DFT results

Q: What does transition-state theory on rev-vdW-DF2//r2SCAN+rVV10 give for bis(N,N'-diisopropylacetamidinato)manganese adsorbed on clean (100)-oriented TiN surface (in-plane cell area 1.78 nm²) (remark: not checked against measurements)?
A: The Arrhenius E<sub>a</sub> for molecular desorption at 250 °C is 2.03 eV, the common logarithm of k<sub>des</sub> in s⁻¹ for the molecularly adsorbed species leaving intact at 150 °C is -0.7, the common logarithm of k<sub>des</sub> in s⁻¹ for the molecularly adsorbed species leaving intact at 250 °C is 4.0, the common logarithm of k<sub>des</sub> in s⁻¹ for the molecularly adsorbed species leaving intact at 350 °C is 7.1 and the common logarithm of k<sub>des</sub> in s⁻¹ for the molecularly adsorbed species leaving intact at 450 °C is 9.4.

Task: estimate the transition-state theory on optB88-vdW//r2SCAN+rVV10 result for the reaction Hf(NMe2)4 → C8H23HfN4* + H* (by C-H scission; Hf(NMe2)4 = tetrakis(dimethylamido)hafnium) at a full inhibitor layer of butanethiol (bound by BuSH → C4H9S* + H*; 5.1 per nm²), less one molecule per cell, on clean C54-TiSi<sub>2</sub>(001) (1.57 nm² periodic slab, gas held at 10 Pa) (remark: not checked against measurements; an unconfirmed saddle; the slab has a lower form; with estimated vibrations).
Answer: base-10 logarithm of the unimolecular rate constant from the adsorbed state in s⁻¹ at 250 °C -11.7

Task: estimate the rev-vdW-DF2//r2SCAN+rVV10 result for H2O adsorbed on a full inhibitor layer of methanethiol (bound by MeSH → CH3S* + ½ H2; 8.1 per nm²) on bare W(110) slab (in-plane cell area 1.48 nm²) (remark: r2SCAN+rVV10 missed its lab check on layers' densities and losses).
Answer: ΔE<sub>ads</sub> for the molecularly adsorbed state (negative = stable) -0.24 eV

Task: estimate the transition-state theory on HSE06-D3(BJ)//r2SCAN+rVV10 result for the reaction O-H* + HfCpCl3 → O-HfCl3* + CpH (HfCpCl3 = trichloro(cyclopentadienyl)hafnium) at a full inhibitor layer of aniline (bound by aniline + OH* → C6H6N* + H2O; 4.2 per nm²) on a-HfO<sub>2</sub> with an OH site density of 6.7 sites/nm² (1.19 nm² periodic slab, gas held at 10 Pa) (remark: not checked against measurements; a surface atom is drawn up, over an unknown barrier; from a constrained structure, not a true saddle; one patch of a glass that a learned potential made; the inhibitors move aside, over an unknown barrier; with estimated vibrations).
Answer: base-10 logarithm of the unimolecular rate constant from the adsorbed state in s⁻¹ at 250 °C -24.6

Q: What does transition-state theory on rev-vdW-DF2//r2SCAN+rVV10 give for the reaction C6H11* + H2O → C6H12O + H* at a full inhibitor layer of 3-hexyne (bound by hexyne + H* → C6H11*; 2.8 per nm²) on wurtzite CoO(0001) with 5.7 bridging OH per nm² (a model of native cobalt oxide) (1.40 nm² periodic slab, gas held at 10 Pa) (remark: r2SCAN+rVV10 missed its lab check on layers' densities and losses; a higher saddle may lie on the way; a lower path may exist; includes a rearrangement of the surface; this method nearly closes the oxide's gap; with estimated vibrations)?
A: The log10 of the net rate per site in s⁻¹ at 150 °C, ignoring competing reactions is -14.0, the log10 of the net rate per site in s⁻¹ at 250 °C, ignoring competing reactions is -11.2, the log10 of the net rate per site in s⁻¹ at 350 °C, ignoring competing reactions is -9.3 and the log10 of the net rate per site in s⁻¹ at 450 °C, ignoring competing reactions is -7.8.

Q: What does r2SCAN+rVV10 give for the reaction Si-H* + HfCp(NMe2)3 → Si-NMe2* + HfH(C5H5)(NMe2)2 (HfCp(NMe2)3 = (cyclopentadienyl)tris(dimethylamido)hafnium) on (101) surface of α-cristobalite SiO<sub>2</sub> with 4.9 Si–H bonds per nm² (in-plane cell area 1.63 nm²)?
A: The d<sub>TS</sub>(Si–N) of the bond formed in the reaction is 1.80 Å, the d<sub>TS</sub>(Hf–H) of the bond formed in the reaction is 1.94 Å, the Si–H separation at the saddle point for the bond that breaks is 2.21 Å, the Hf–N separation at the saddle point for the bond that breaks is 2.36 Å, the lower limit on the imaginary-mode wavenumber at the TS is 92 cm-1 and the ZPE contribution to the energy of the transition state measured from the separated reactants is 0.05 eV.

Task: estimate the r2SCAN+rVV10 result for the reaction HfCp(OMe)3 → Hf(C5H5)(OMe)2* + OMe* (HfCp(OMe)3 = (cyclopentadienyl)trimethoxohafnium) at a full inhibitor layer of butanethiol (bound by BuSH → C4H9S* + ½ H2; 6.1 per nm²) on bare Cu(111) slab (in-plane cell area 1.48 nm²) (remark: not checked against measurements; a surface atom is drawn up, over an unknown barrier; from a constrained structure, not a true saddle).
Answer: apparent activation energy relative to the separated reactants 3.71 eV, activation energy from the adsorbed state 4.13 eV and E<sub>TS</sub>(inhibited) − E<sub>TS</sub>(uninhibited), each at its best site 4.46 eV

Task: estimate the optB88-vdW//r2SCAN+rVV10 result for the reaction CoCp(CO)2 → C7H4CoO2* + H* (by C-H scission; CoCp(CO)2 = dicarbonyl(cyclopentadienyl)cobalt) on bare Co(0001) slab (in-plane cell area 0.84 nm²) (remark: r2SCAN+rVV10 missed its lab check on barriers).
Answer: activation energy from the adsorbed state 0.90 eV and apparent activation energy relative to the separated reactants -1.54 eV